Computed values

Compound & Case & Method & Remark & Upper bound on log10(k∞/s⁻¹) at 200 °C & Upper bound on log10(k∞/s⁻¹) at 300 °C & Upper bound on log10(k∞/s⁻¹) at 400 °C \\
\hline
the gas-phase reaction GeMe3(OEt) → GeMe2(OEt) + Me & - & a collision-limit estimate on ωB97M-V//PBE0-D3(BJ) & not checked against measurements & -18.1 & -11.6 & -7.1 \\
gas-phase reaction Se(CF3)2 → Se(CF3) + CF3 & - & a collision-limit estimate on r2SCAN-D4//PBE0-D3(BJ) & not checked against measurements & -8.1 & -3.3 & 0.1 \\
the gas-phase reaction TiCl3(acac) → TiCl3 + acac & acac: acetylacetonato & a collision-limit estimate on PBE0-D3(BJ) & not checked against measurements & -19.1 & -12.2 & -7.4 \\
gas-phase reaction Sr(OMe)2 → Sr(OMe) + OMe & - & a collision-limit estimate on ωB97M(2)//PBE0-D3(BJ) & not checked against measurements & -24.1 & -17.0 & -11.9 \\
gas-phase reaction ZnMe(Me-amd) → Zn(Me-amd) + Me & Me-amd: N,N'-dimethylacetamidinato & a collision-limit estimate on CCSD(T)//PBE0-D3(BJ) & not checked against measurements & -17.3 & -11.1 & -6.8 \\
gas-phase reaction [Cd(OiPr)2]2 → 2 Cd(OiPr)2 & - & a collision-limit estimate on r2SCAN-D4//PBE0-D3(BJ) & not checked against measurements & 3.1 & 6.1 & 8.1 \\
the gas-phase reaction ZrCl3(hfac) → ZrCl3 + hfac & hfac: hexafluoroacetylacetonato & a collision-limit estimate on r2SCAN-D4//PBE0-D3(BJ) & not checked against measurements & -33.3 & -23.9 & -17.3 \\
gas-phase reaction [GeCl2]2 → 2 GeCl2 & - & a collision-limit estimate on ωB97M(2)//PBE0-D3(BJ) & not checked against measurements & 10.4 & 11.8 & 12.7 \\
gas-phase reaction YH3 → YH2 + H & - & a collision-limit estimate on ωB97M(2)//PBE0-D3(BJ) & not checked against measurements & -16.4 & -10.7 & -6.8 \\
gas-phase reaction Ru(guan)3 → Ru(guan)2 + guan & guan: N,N'-diisopropyl-2-dimethylamidoguanidinato & a collision-limit estimate on ωB97M-V//PBE0-D3(BJ) & not checked against measurements & -6.7 & -1.5 & 2.0 \\
gas-phase reaction Sb(vinyl)Cl2 → SbCl2 + vinyl & - & a collision-limit estimate on ωB97M(2)//PBE0-D3(BJ) & not checked against measurements & -12.2 & -6.8 & -3.0 \\
the gas-phase reaction B(NH2)2(NMe2) → B(NH2)2 + NMe2 & - & a collision-limit estimate on PBE0-D3(BJ) & not checked against measurements & -29.9 & -21.4 & -15.3 \\
gas-phase reaction Mg(OMe)2 → Mg(OMe) + OMe & - & a collision-limit estimate on PBE0-D3(BJ) & not checked against measurements & -21.8 & -14.8 & -9.9 \\
gas-phase reaction ReCp(CO)2(thf) → ReCp(CO)2 + THF & thf: tetrahydrofuran & a collision-limit estimate on ωB97M-V//PBE0-D3(BJ) & not checked against measurements & 4.8 & 7.2 & 9.0 \\
gas-phase reaction Li(tfac) → Li + tfac & tfac: trifluoroacetylacetonato & a collision-limit estimate on ωB97M-V//PBE0-D3(BJ) & not checked against measurements & -38.5 & -28.8 & -22.0 \\
gas-phase reaction W(CO)5(thf) → W(CO)5 + THF & thf: tetrahydrofuran & a collision-limit estimate on CCSD(T)//PBE0-D3(BJ) & not checked against measurements & 4.7 & 7.2 & 8.9 \\
gas-phase reaction GaMe2(OMe) → GaMe2 + OMe & - & a collision-limit estimate on ωB97M-V//PBE0-D3(BJ) & not checked against measurements & -24.6 & -17.1 & -11.8 \\
gas-phase reaction Sn(NMe2)(OH)3 → Sn(OH)3 + NMe2 & - & a collision-limit estimate on CCSD(T)//PBE0-D3(BJ) & not checked against measurements & -9.1 & -4.1 & -0.7 \\
gas-phase reaction Ti(C5Me5)Cl3 → Ti(C5Me5)Cl2 + Cl & - & a collision-limit estimate on ωB97M(2)//PBE0-D3(BJ) & not checked against measurements & -24.8 & -17.4 & -12.3 \\
gas-phase reaction [AlMe2(NMe2)]2 → 2 AlMe2(NMe2) & - & a collision-limit estimate on PBE0-D3(BJ) & not checked against measurements & -4.3 & -0.1 & 2.8 \\
gas-phase reaction GaCl2(NMe2) → GaCl(NMe2) + Cl & - & a collision-limit estimate on ωB97M(2)//PBE0-D3(BJ) & not checked against measurements & -29.6 & -21.4 & -15.7 \\
the gas-phase reaction Ge(guan)2 → Ge(guan) + guan & guan: N,N'-diisopropyl-2-dimethylamidoguanidinato & a collision-limit estimate on PBE0-D3(BJ) & not checked against measurements & -8.8 & -3.5 & 0.2 \\
the gas-phase reaction PbMe2 → PbMe + Me & - & a collision-limit estimate on CCSD(T)//PBE0-D3(BJ) & not checked against measurements; spin-orbit coupling is treated only roughly & -2.7 & 0.8 & 3.2 \\
the gas-phase reaction CrO2(OtBu)2 → CrO2(OtBu) + OtBu & - & a collision-limit estimate on PBE0-D3(BJ) & not checked against measurements & -10.4 & -4.9 & -1.0 \\